Compound, Case, Method, Remark, Ru 3d5/2 relative binding energy (substrate line set to zero) [eV], "Ru 3d5/2 CLS in the initial-state approximation, relative to the substrate peak [eV]", Final-state component of the Ru 3d5/2 CLS (referenced to the substrate line) [eV]
clean (110) surface of RuAl, "surface Ru atom (bonded to 6 Al and 4 Ru, and to Cl and Mo of the adsorbate; 0.3 Å above the adsorbate-free surface's top heavy atom) beside reacted MoO2Cl2 (split into Cl2MoO (on Al and Ru) and O (on Al and Ru)), adsorption density 1.00 nm⁻²", r2SCAN ΔSCF on r2SCAN+rVV10 geometries, "its lab check passed, but had no case like this; other products may be lower", 0.50, 0.57, -0.07